YScSi (I4/mmm) by DFT (r2SCAN) → closest Sc–Si contact distance 2.87 Å, closest Y–Si contact distance 3.03 Å
I7Sb3Te (P3m1, no. 156), Mössbauer hyperfine parameters of 121Sb by r2SCAN+rVV10 → isomer shift at Sb nuclei (InSb standard) -8.01 mm/s, Sb Mössbauer quadrupole coupling constant e²qQ 5.28 mm/s, antimony electric field gradient (Vzz) -12.0 ×10²¹ V/m², quadrupole asymmetry parameter for antimony 0.02
Cr2FePd8 (C2/m, no. 12) by DFT (r2SCAN) → volume 14.6 Å³/atom
Hf6IrIn2 (P-62m) by DFT (r2SCAN) → worst-axis ρ0λ 36.3 ×10⁻¹⁶ Ω m²